DFT results

LDA gives C-site N (next to 6 Nb) in TiNb3Al2C2 (P3m1) (on 1 of 8 sublattice sites) a DOS near EF (about ±0.4 eV) of 0.365 states/eV per atom.
LDA gives the (100) Zr2N surface (P4_2/mnm) (5.4 Å thick film) a DOS near EF (about ±0.2 eV) of 1.307 states/eV per atom.